Y3Al2InN6 (space group P3m1) | DFT-r2SCAN (remark: doubtful: it includes the strain energy of another functional's geometry) | enthalpy of mixing ΔH_mix from the P3m1 end members YAlN2 and YInN2 19.01 meV/atom
Mo2Si4WZr (space group Pmm2), Ta substituting for W, 1 in 4 | DFT-r2SCAN | electronic density of states near the Fermi level (within about 0.4 eV) 0.457 states/eV per atom
TaW2Mo (space group Cmm2), (010) surface, 11.3 Å film | DFT-r2SCAN | electronic density of states near the Fermi level (within about 0.2 eV) 0.604 states/eV per atom
ordered In0.5Ga0.5As0.25P0.25Sb0.5 (space group Cm) | PET-MAD-S 1.6 (machine-learned potential) | volume 28 Å3/atom
clausthalite (PbSe) | DFT-PBE | theoretical width of the largest electronic gap close to E_F 0.433 eV | theoretical HOMO-LUMO energy gap ΔE_HL 0.433 eV [lab value: band gap = 0.28 eV (300 K)]
LaRhSi3 (space group I4mm), neutral Si self-interstitial, 25-atom cell | DFT-r2SCAN | electronic density of states near the Fermi level (within about 0.4 eV) 0.331 states/eV per atom
Ge4SiSn(11-20) surface (space group P3m1), 4.1 Å film, hydrogen-capped | DFT-PBEsol | ionization potential (IP) 4.9 eV
ordered Mg0.5Zn0.5O(11-20) surface (space group P3m1), 8.2 Å film | DFT-PBE | surface energy γ 1.1 J m⁻²